First-principles data

At the r²SCAN+rVV10 level, a T-phase (P4mm) PbTiO3 (001) layer between two grounded Pt (001) contacts (17 cation planes thick, ending in PbO, fcc Pt strained to fit the film, single domain, with Ba in place of all the outermost cations at its top interface, polarized toward the top interface, at the interface that the polarization points away from) (remark: not checked against measurements) shows a N_contacts/A for O(film)–Pt(electrode) of 6.6 per nm², a smallest interatomic separation between film-side O and electrode-side Pt of 2.02 Å, an interatomic distance averaged over O(film)···Pt(electrode) contacts of 2.02 Å, a N_contacts/A for Pb(film)–Pt(electrode) of 6.6 per nm², a smallest interatomic separation between film-side Pb and electrode-side Pt of 2.72 Å and an interatomic distance averaged over Pb(film)···Pt(electrode) contacts of 2.72 Å.
At the r²SCAN+rVV10 level, a T-phase (P4mm) BaTiO3 (001) layer between two grounded Pt (001) contacts (17 cation planes thick, ending in TiO2, at -3% biaxial strain, fcc Pt strained to fit the film, abrupt single-domain model, at the interface that the polarization points away from) (remark: not checked against measurements) shows a N_contacts/A for O(film)–Pt(electrode) of 13.5 per nm², a smallest interatomic separation between film-side O and electrode-side Pt of 2.13 Å, an interatomic distance averaged over O(film)···Pt(electrode) contacts of 2.13 Å, a N_contacts/A for Ti(film)–Pt(electrode) of 27.0 per nm², a smallest interatomic separation between film-side Ti and electrode-side Pt of 2.96 Å and an interatomic distance averaged over Ti(film)···Pt(electrode) contacts of 2.96 Å.